First-principles data

compound  symmetry  functional  result
AgHgSBr  Pmma  HSE06  calculated bandgap 2.42 eV
Sc4Ru7Ge6  Im-3m  r2SCAN  magnetization M 0.00 Bohr magnetons per atom
In2SnI4  Cmmm  HSE06  calculated minimum direct energy gap 1.36 eV
BaCaSn  Pnma  r²SCAN+rVV10  magnetization M 0.00 Bohr magnetons per atom